Computed values

TaReS2Te2 (P-6m2) | DFT-PBE | computed band gap 0.00 eV